Computed values

| crystal | space group | system | theory | remark | result |
|---|---|---|---|---|---|
| indium(III) fluoride | R$\bar{3}$c | magnesium at the indium position | DFT-HSE06 | further charges may be stable | acceptor ionization energy (0/-1) 1.16 eV; transition level ε(0/-1) measured down from the CBM 5.29 eV |
| Pb$_{0.622}$Mg$_{0.378}$Se | Fm$\bar{3}$m | disordered solid solution | DFT-HSE06 | - | theoretical band gap 1.67 eV |